Simulation summary

K4PbF6 (space group R-3c) by r2SCAN shifted to the HSE06 gap -> refractive index in the long-wavelength limit 1.52, ε_inf 2.30, refractive index at 589 nm 1.53, long-wavelength birefringence 0.010, birefringence (λ = 589 nm) 0.010, Abbe number (νd) 43
Na₂TlSn₂Cl₇ (space group Imm2, No. 44) by r2SCAN+rVV10 shifted to the HSE06 gap -> refractive index in the long-wavelength limit 2.03, ε_inf 4.12, refractive index at 589 nm 2.20, long-wavelength birefringence 0.133, birefringence (λ = 589 nm) 0.281, E_onset (direct absorption, α = 1/μm) 2.48 eV
Rb₃ErAc₂Se₆ (space group C2/m, No. 12) by r2SCAN+rVV10 shifted to the HSE06 gap -> refractive index in the long-wavelength limit 2.19, ε_inf 4.78, refractive index at 589 nm 2.31, long-wavelength birefringence 0.097, birefringence (λ = 589 nm) 0.129, Abbe number (νd) 13
TlCoF₃ (space group Pm-3m, No. 221) by r2SCAN+U shifted to the HSE06 gap -> refractive index in the long-wavelength limit 1.82, ε_inf 3.32, refractive index at 589 nm 1.86, Abbe number (νd) 35, E_onset (direct absorption, α = 1/μm) 5.16 eV, computed E_onset − Eg 0.39 eV